Computed values

| Formula | Symmetry | Functional | Volume [Å³ per atom] |
|---|---|---|---|
| Bi2CsO5Rb3 | Cm, no. 8 | r²SCAN | 26 |
| CrFeNb2 | Fm-3m, no. 225 | r²SCAN | 14 |